Task: estimate the optB86b-vdW result for HgPbSe2 (space group P3m1).
Answer: net spin moment 0.00 μB per atom

Q: What does r2SCAN give for TaHf4N5 (space group R-3m)?
A: The mass per unit volume is 14.10 g cm⁻³, the energy above the convex hull of competing phases is 103 meV per atom, the atomisation energy per atom is 7.48 eV per atom and the electronic density of states at the Fermi level N(E_F) is 0.29 per eV per atom.